| compound | symmetry | case | functional | remark | result | experiment |
|---|---|---|---|---|---|---|
| wurtzite MnO | P63mc | spins ferromagnetic | AM05 | - | average DOS within approximately ±0.4 eV of the Fermi level 0.199 states/eV per atom; spin polarisation near the Fermi level 18.22 %; maximum local spin moment 3.929 Bohr magnetons | MnO (phase not stated): ordered moment = 4.58 μB (for Mn, type-II antiferromagnetic phase) |
| Zr2TiSnS8 | P2/m, #10 | uniaxially strained by +1.5% along [100], zero transverse strain | PBE+D3(BJ) | - | average DOS within approximately ±0.4 eV of the Fermi level 0.130 states/eV per atom; strain energy 1.744 meV per atom; axial stress under uniaxial loading (tensile positive) 1.871 GPa | - |
| cubic scandium dodecaboride | - | (110) biaxial strain, ε = -1.5% | PBEsol | - | average DOS within approximately ±0.4 eV of the Fermi level 0.078 states/eV per atom; strain energy 7.081 meV per atom; average in-plane stress (σxx + σyy)/2 (tensile > 0) -8.888 GPa | - |
| RbO3 | I4/mcm | on the lattice of KO3 | PBE | doubtful: the average over energy may be far from the value at the Fermi level itself, and can even change the other way | average DOS within approximately ±0.4 eV of the Fermi level 0.662 states/eV per atom | - |
| NbW2ReS8 | Pmm2, #25 | (010) biaxial strain, ε = -2.4% | r2SCAN+D3(BJ) | - | average DOS within approximately ±0.4 eV of the Fermi level 0.361 states/eV per atom; average in-plane stress (σxx + σyy)/2 (tensile > 0) -6.421 GPa | - |
| Ti6CN5 | P2/m, #10 | - | PBE | - | average DOS within approximately ±0.4 eV of the Fermi level 0.379 states/eV per atom | - |
| AgF2 | - | sheet | rVV10 | - | average DOS within approximately ±0.4 eV of the Fermi level 0.643 states/eV per atom | - |
| Hf2WTiO8 | Cmm2, #35 | under uniaxial strain of -3.6% in the [001] direction | LDA | - | average DOS within approximately ±0.4 eV of the Fermi level 0.484 states/eV per atom; maximum local spin moment 0.002 Bohr magnetons | - |
| eta-Fe5Si3 | - | +2% (0001) biaxial strain, out-of-plane dimension fixed | PW91 | - | average DOS within approximately ±0.4 eV of the Fermi level 0.926 states/eV per atom; spin polarisation near the Fermi level -46.50 %; maximum local spin moment 1.824 Bohr magnetons | unstrained Fe5Si3 (D8_8 (Mn5Si3 type), P63/mcm): ordered moment = 1.05 μB (for Fe, 0 K, 4d site) |
| IrCo | R-3m, #166 | under uniaxial strain of +1.2% in the [11-20] direction | LDA | - | average DOS within approximately ±0.4 eV of the Fermi level 1.291 states/eV per atom; maximum local spin moment 1.320 Bohr magnetons; strain energy 2.755 meV per atom; axial stress under uniaxial loading (tensile positive) 5.974 GPa | - |
| HfZr3Se8 | C2/m, #12 | [100]–[010] shear strain: +1.8% | PBEsol | doubtful | average DOS within approximately ±0.4 eV of the Fermi level 0.341 states/eV per atom | - |
| Ti4Pt3PdSi8 | Pm, #6 | - | BLYP | - | average DOS within approximately ±0.4 eV of the Fermi level 0.569 states/eV per atom | - |
| In6AlP5As2 | I4mm, #107 | - | r2SCAN | - | average DOS within approximately ±0.4 eV of the Fermi level 0.380 states/eV per atom | - |
| ReTcB4 | C2/m | - | PBEsol | - | average DOS within approximately ±0.4 eV of the Fermi level 0.218 states/eV per atom | - |
| MnFePtNi | P4mm, #99 | (100) biaxial strain, ε = +3% | LDA | - | average DOS within approximately ±0.4 eV of the Fermi level 0.988 states/eV per atom; maximum local spin moment 2.990 Bohr magnetons; strain energy 28.68 meV per atom; average in-plane stress (σxx + σyy)/2 (tensile > 0) 12.40 GPa | - |
| Nb2SSe3 | P-6m2, #187 | +1.5% (0001) biaxial strain, out-of-plane dimension fixed | LDA | doubtful | average DOS within approximately ±0.4 eV of the Fermi level 0.723 states/eV per atom | - |